Calculated properties

rock-salt YSe, neutral selenium interstitial, 32-atom cell, Y-rich by GGA-PBEsol (remark: doubtful) → formation energy E<sub>f</sub> 6.0 eV
PtTe (R-3m), neutral platinum interstitial, 28-atom cell, Te-rich by GGA-PBE (remark: doubtful: it includes the strain energy of another functional's geometry) → formation energy E<sub>f</sub> 1.7 eV
CaFeP2O7 (P-1), neutral Ca-on-Fe antisite, 44-atom cell, from the pure elements by GGA-PBEsol → formation energy E<sub>f</sub> -5.1 eV
wurtzite-derived beta-CuGaO<sub>2</sub>, neutral vacant gallium site, 32-atom cell, from the pure elements by GGA-PBEsol → formation energy E<sub>f</sub> 3.1 eV